Simulation summary

PBE+U run on orthorhombic strontium chromium iron oxide (Sr2CrFeO5) (Fmm2) finished: volume = 14.2 Å3/atom